Compound & Symmetry & Theory & Result \\
\hline
SnWMoS$_6$ & No. 8 & rVV10 & lowest zone-center optical phonon frequency (negative if imaginary) 38.10 1/cm \\
Ag$_3$ZrF$_7$ & No. 8 & r²SCAN+D3(BJ)+SOC & conduction-band effective mass 0.69 m_e \\